HISS predicts that Pd substituting for Hf in m-hafnium(IV) oxide (total magnetic moment 1 μB for q = -1 and 0 μB for q = -2, metastable configuration at q = -1) (remark: a lower electronic state was found; such values missed their lab check) has a relaxation energy (charge -1, from the geometry of charge -2) of 1.08 eV, a Huang Rhys factor (charge -1, from the geometry of charge -2) of 49, an effective phonon energy (charge -1, along the -1/-2 configuration coordinate) of 17 meV, a relaxation energy (charge -2, from the geometry of charge -1) of 1.82 eV, a Huang Rhys factor (charge -2, from the geometry of charge -1) of 71 and an effective phonon energy (charge -2, along the -1/-2 configuration coordinate) of 23 meV.